compound, case, method, remark, result
MgCp2 adsorbed on bare W(110), "coverage 0.88 per nm², intact", r²SCAN+rVV10, "partly dissociated, with a bond stretched by over 18%", closest bonding distance of adsorbate Mg to surface W 2.69 Å; closest bonding distance of adsorbate C to surface W 2.18 Å; closest bonding distance of adsorbate H to surface W 1.94 Å; largest Mg-C bond length change upon adsorption 1.134 Å; largest C-H bond length change upon adsorption 0.106 Å; largest change in d(C–C) from the free to the adsorbed molecule 0.092 Å
zircon (ZrSiO4), Ga_Zr defect, r²SCAN with HSE06 band edges, a charge may not be stable; the carriers may be the host's own; this method missed its lab check, lowest charge state that is stable -3 e
the reactant complex of the gas-phase ligand exchange IrF6 + AlH(CH3)2 → IrHF5 + Al(CH3)2F, quartet, PBE0-D3(BJ)//ωB97X-D3(BJ), not checked against measurements; strong spin-orbit coupling is left out, relative enthalpy ΔH at 298 K (isolated reactants taken as zero) -218.7 kJ/mol
bare Ru(0001) surface, "reaction MoO2Cl2 → MoO2Cl* + Cl* at a full inhibitor layer of bis(dimethylamino)dimethylsilane (bound by SiMe2(NMe2)2 → SiC6H17N2* + ½ H2; 1.9 per nm²), less one molecule per cell,, 1.57 nm² cell, gas at 10 Pa", transition-state theory on optB88-vdW//r²SCAN+rVV10, not checked against measurements; an upper limit; with estimated vibrations, log10 of the reactive sticking coefficient at 400 °C 0.0